Within DFT-PBEsol, Bi3Cd2MnS6 (C2/m, monoclinic) (at the lattice parameters of MnCo2Bi3S6) is found to have a magnetic moment of 0.2 μ_B/atom.
Within DFT (r2SCAN), CoNi3Cu3 (I4mm) is found to have a magnetic moment of 0.5 μ_B/atom.
CuAl2-type iron digermanide ([110]–[001] shear strain: +3%) was studied in AM05+SOC, where its magnetic moment equals 0.4 μ_B/atom.
NiOBr (Pmmn, orthorhombic) was studied in DFT (r2SCAN), where its magnetic moment equals 0.3 μ_B/atom.
CoMoTiZr (P4mm, tetragonal) was studied in PBEsol+SOC, where its magnetic moment equals 0.1 μ_B/atom.
Within WC, FeLa2LiO6 (R-3, rhombohedral) (-1.5% strain applied along the [0001] axis) (remark: not the ground state) is found to have a magnetic moment of 0.3 μ_B/atom.
Within DFT-PBEsol, Al4PtGdGe2 (R-3m, rhombohedral) is found to have a magnetic moment of 0.9 μ_B/atom.
Within DFT (r2SCAN), V5MnB8 (C2, monoclinic) ((100) plane strained biaxially by -0.5%) is found to have a magnetic moment of 0.2 μ_B/atom.
Within DFT-PBEsol, CoFe9Mn2 (P-6m2, hexagonal) (-4.5% strain along the [0001] axis, no transverse cell relaxation) is found to have a magnetic moment of 0.0 μ_B/atom.
Within r2SCAN+rVV10, Mn2Ba3O3S4 (P6_3, hexagonal) (at the lattice parameters of Ba3V2O3S4) is found to have a magnetic moment of 0.5 μ_B/atom.
Within mBEEF, PtMnLaGe2 (I-4m2, tetragonal) is found to have a magnetic moment of 0.0 μ_B/atom.
Within WC, LaCuF6 (R-3) is found to have a magnetic moment of 0.0 μ_B/atom.
AlAg2Ti (P4/mmm, tetragonal) was studied in HISS, where its magnetic moment equals 0.3 μ_B/atom.
Within DFT (LDA), CoPt3Ni4 (Imm2) (+2% biaxial strain in the (100) plane) is found to have a magnetic moment of 0.7 μ_B/atom.
Within DFT (r2SCAN), Ir7Ni2CoFe2 (Cmm2, orthorhombic) is found to have a magnetic moment of 0.7 μ_B/atom.
GaFeMn2N (P4/mmm, tetragonal) was studied in DFT (LDA), where its magnetic moment equals 0.9 μ_B/atom.